Simulation summary

sX-LDA predicts that a 2D sheet of RhGaSe$_3$ (space group P2$_1$/m) (2 layers) has an ionization energy of 6.16 eV.
N12 predicts that a (11$\bar{2}$0) thin film of ScInAl (about 14 Å thick, with Cd for the outermost Al) has a computed band gap of 0.00 eV.
DFT-r2SCAN predicts that Zn$_{In}$ (site 2 of 4) in In$_4$AlP$_2$As$_3$ (space group Cm) (1 in 12) (remark: doubtful) has a computed widest gap near the Fermi level of 0.623 eV.
r2SCAN+D3(BJ)-ATM predicts that neutral Rh$_{Au}$ (site 1 of 2) in Ba$_8$RhAu$_4$ (space group R$\bar{3}$m) (26-atom cell) has a density of states within about 0.4 eV of the Fermi level of 0.733 states/eV per atom.
DFT-PBEsol gives Ca5PdGa2 (space group Fmmm) (remark: doubtful: the k-mesh, or the interpolation on it, may be too coarse) a lattice constant a of 10.62 Å, a lattice constant b of 10.66 Å and a lattice constant c of 15.26 Å.
DFT-PBEsol predicts that a neutral C vacancy in LaRu2Zn2C (space group P4/mmm) (24-atom cell) has a density of states within about 0.4 eV of the Fermi level of 0.671 states/eV per atom.
HISS predicts that neutral Va$_{Ga}$ (5-fold site) in La$_2$Pt$_4$ZnGa$_3$ (space group P$\bar{4}$m2) (30-atom cell) has a density of states within about 0.4 eV of the Fermi level of 0.506 states/eV per atom.
DFT-PBEsol predicts that a (100)-oriented surface of BaVNiAs$_2$ (space group I$\bar{4}$m2) (7.9 Å film) has a mean distance to the nearest neighbour of 2.527 Å, a distance between the film's outermost nuclei of 6.386 Å and a shortest distance between two atoms of 2.293 Å.